interstitial H in amorphous Sn-Zn oxide (Sn:Zn = 1:1), mean over samples, Fermi level at the conduction band minimum, against ½H2; DD-PBE0 (remark: a learned potential made the glass; not checked against measurements); minimum formation energy among the sites for charge +1 -0.90 eV; formation energy at the energetically preferred site for net charge -1, taking only the hydride form for the -1 state 0.50 eV
hydrogen interstitial (H_i) in amorphous SnO2, E_F at CBM, ½H2 as reference state, 156-atom structure no. 1; HSE06 (relaxed in HSE06) (remark: a learned potential made the glass; not checked against measurements); minimum formation energy among the sites for charge +1 -1.79 eV; formation energy at the energetically preferred site for net charge -1, taking only the hydride form for the -1 state 0.70 eV
hydrogen interstitial (H_i) in a-In-Ga-Sn-O with In:Ga:Sn = 4:1:1, averaged across samples, E_F at the CBM, relative to half the H2 energy; r²SCAN (remark: a learned potential made the glass; not checked against measurements); minimum formation energy among the sites for charge +1 -1.67 eV; formation energy at the energetically preferred site for net charge -1, taking only the hydride form for the -1 state 1.23 eV
hydrogen interstitial (H_i) in a-In-Sn-Zn-O with In:Sn:Zn = 3:1:2, E_F at CBM, ½H2 as reference state, 145-atom structure no. 6; HSE06 (remark: a learned potential made the glass; not checked against measurements); minimum formation energy among the sites for charge +1 -1.26 eV; formation energy at the energetically preferred site for net charge -1, taking only the hydride form for the -1 state 1.05 eV
interstitial H in amorphous In-Si-O with an In/Si atomic ratio of 14/1, E_F at CBM, ½H2 as reference state, 152-atom structure no. 4; DD-PBE0 (remark: a learned potential made the glass; not checked against measurements; includes a lasting rearrangement of the glass); formation energy of a hydroxyl with two nearby trapped electrons at the most stable site in charge state -1 0.15 eV
hydrogen interstitial (H_i) in a-In-Ga-Mg-O with In:Ga:Mg = 1:1:1, E_F at CBM, ½H2 as reference state, 154-atom structure no. 3; DD-PBE0 (remark: a learned potential made the glass; not checked against measurements; includes a lasting rearrangement of the glass); formation energy of a hydroxyl with two nearby trapped electrons at the most stable site in charge state -1 -0.55 eV
hydrogen interstitial (H_i) in a-In-Si-Zn-O with In:Si:Zn = 3:1:2, E_F at CBM, ½H2 as reference state, 145-atom structure no. 1; HISS (remark: a learned potential made the glass; not checked against measurements); minimum formation energy among the sites for charge +1 -0.82 eV; formation energy at the energetically preferred site for net charge -1, taking only the hydride form for the -1 state 0.51 eV